formula	space group	theory	theoretical electronic band gap [eV]	experiment
NiAs-type MnSe	P63/mmc	HSE06	2.05	MnSe (NaCl type, Fm-3m): band gap = 2.5 eV
Cu3ScSe3	R-3	HSE06	1.79	-
K2Li3InO4	P21/c	HSE06	4.16	-
double perovskite ZrMgLa2O6	-	DD-r2SCANH with spin-orbit coupling	5.97	-
hexagonal calcium vanadium oxide (Ca10V6O25)	P-6	r2SCAN	2.68	-
orthorhombic thallium calcium fluoride (Tl2CaF4)	Pbca	r2SCAN+rVV10	4.07	-
Bi2SiO5	Cmc21	HSE06	4.02	-
monoclinic Li3ClF6	Cm	HSE06	5.78	-